## Cl on O's site in amorphous In-Zn oxide (In:Zn = 1:3), at an O site originally bonded to Zn at 1.97 Å, Zn at 1.99 Å, Zn at 2.06 Å, In at 2.22 Å, Fermi level at the conduction band minimum, against ½Cl2 and ½O2
HSE06 results
remark: a learned potential made the glass; not checked against measurements; one site in one model
defect formation energy E^f[X^q] for q = +1: 1.13 eV
defect formation energy E^f[X^q] for q = -1: 4.12 eV

## CH3O adsorbed on the Si-terminated NbSi2(10-12) surface
r2SCAN+rVV10//rev-vdW-DF2 results
remark: the same calculation in rev-vdW-DF2 missed its lab check
E_form (ref. CH4(g), H2O(g), H2(g)): -0.29 eV

## F_O defect in amorphous InGaZnO4 with a low mass density of 5.53 g cm⁻³, original site bonds O–Ga 1.86 Å, O–Zn 1.96 Å, O–In 2.11 Å, EF = E_CBM, chemical potentials from ½F2 and ½O2
HSE06 results
remark: a learned potential made the glass; not checked against measurements; one site in one model
defect formation energy E^f[X^q] for q = +1: -0.83 eV

## BN(CH3)2* on Mo(111)
RPBE//rev-vdW-DF2 results
remark: the same calculation in rev-vdW-DF2 missed its lab check
E_form using BH3, NH3, CH4 and H2 gases as references: 0.40 eV

## CH3N* on Ru(10-15)
rev-vdW-DF2 results
remark: this method missed its lab check
E_form (ref. CH4(g), NH3(g), H2(g)): -0.02 eV

## SiCl2CH2CHCH2 adsorbed on the Si-terminated CoSi2(111) surface
rev-vdW-DF2 results
remark: this method missed its lab check
E_form using CH4, SiH4, HCl and H2 gases as references: -0.24 eV

## N(CH3)2 adsorbed on the Si-terminated (10-11) surface of hexagonal MoSi2
RPBE//rev-vdW-DF2 results
remark: the same calculation in rev-vdW-DF2 missed its lab check
E_form (ref. CH4(g), NH3(g), H2(g)): 1.94 eV

## Cp adsorbed on N-terminated ε-TaN(10-11)
r2SCAN+rVV10//rev-vdW-DF2 results
remark: the same calculation in rev-vdW-DF2 missed its lab check
formation energy relative to CH4(g) and H2(g): 4.08 eV

## CH3N(CH2)NH2* on Ir(111)
RPBE//rev-vdW-DF2 results
remark: the same calculation in rev-vdW-DF2 missed its lab check
E_form (ref. CH4(g), NH3(g), H2(g)): 3.53 eV

## one F atom replacing one O atom in amorphous In-Zn oxide (In:Zn atomic ratio 5:1), site: O, original coordination: 2 Zn (1.87, 1.91 Å) + 1 In (2.03 Å), Fermi level: CBM, reference states: ½F2 and ½O2
r²SCAN results
remark: a learned potential made the glass; not checked against measurements; one site in one model
defect formation energy E^f[X^q] for q = +1: -2.06 eV

## AlH(Me-amd) adsorbed on Al/Sc-terminated Al3Sc(111), Me-amd: N,N'-dimethylacetamidinate
rev-vdW-DF2 results
remark: this method missed its lab check
formation energy relative to Al(s), CH4(g), NH3(g) and H2(g): 2.36 eV

## Ti(CH3CH(CH3)O)3(NH2) adsorbed on N/Ti-terminated TiN(100)
optB88-vdW//rev-vdW-DF2 results
remark: the same calculation in rev-vdW-DF2 missed its lab check
E_f [Ti(s)/CH4(g)/H2O(g)/NH3(g)/H2(g) references]: -1.92 eV

## CF3(ads) on N-precovered Rh(111) with an N areal density of 4.0 × 10^14 cm⁻², periodic surface cell of 1.01 square nanometres
rev-vdW-DF2 results
remark: this method missed its lab check on clean surfaces
E_form (ref. HF(g), CH4(g), H2(g)): 2.21 eV
change in adsorption energy relative to the clean surface (positive = weaker binding): 0.11 eV

## CH3NC(CH2)NCH3 adsorbed on Si-terminated NiSi2(111)
r2SCAN+rVV10//rev-vdW-DF2 results
remark: the same calculation in rev-vdW-DF2 missed its lab check
E_form (ref. CH4(g), NH3(g), H2(g)): 4.04 eV

## W(cyclo[CCHCHCHCHCH]) adsorbed on Si-terminated tetragonal WSi2(112)
rev-vdW-DF2 results
remark: this method missed its lab check
formation energy referenced to solid W and gas-phase CH4 and H2: 5.34 eV

## interstitial F in amorphous Ga2O3, at a site where it rests at charge -1 as a fluoride ion, with F bonded to Ga at 1.83 Å, Ga at 2.23 Å, Fermi level at the conduction band minimum, against ½F2
DD-PBE0 results
remark: a learned potential made the glass; not checked against measurements; one site in one model
defect formation energy E^f[X^q] for q = -1: -4.61 eV

## O2_i molecule in a-In-Ga-Zn-O at an In:Ga:Zn atomic ratio of 2:3:1, adjacent to a void, where the charge 0 state is a triplet O2 molecule with no metal bound to either O, Fermi energy at the conduction band edge, relative to gaseous O2
DD-PBE0 results
remark: a learned potential made the glass; not checked against measurements, and a related check on crystals missed; without dispersion; one site in one model; includes a lasting rearrangement of the glass
defect formation energy E^f[X^q] for q = -1: 0.11 eV

## C* on Cu(111)
optB88-vdW//rev-vdW-DF2 results
remark: the same calculation in rev-vdW-DF2 missed its lab check
formation energy relative to CH4(g) and H2(g): 3.91 eV

## H adsorbed on the Al-terminated γ-TiAl(110) surface
RPBE//rev-vdW-DF2 results
remark: the same calculation in rev-vdW-DF2 missed its lab check
formation energy relative to H2(g): -0.40 eV

## C interstitial at SiO2/4H-SiC interfaces on the two polar faces, 0.5 Å into the 4H-SiC from interface 1, the Si face, (0001), of 4H-SiC against SiO2, bonded to 2 C + 1 Si at charge +2, bonded to 1 C + 3 Si at charge -2, Fermi level at the VBM of 4H-SiC, against graphite
HSE06 results
remark: one site in one model; not checked against measurements
E^f (q = +2): 3.06 eV
E^f (q = +1): 3.87 eV
E^f (q = 0): 5.19 eV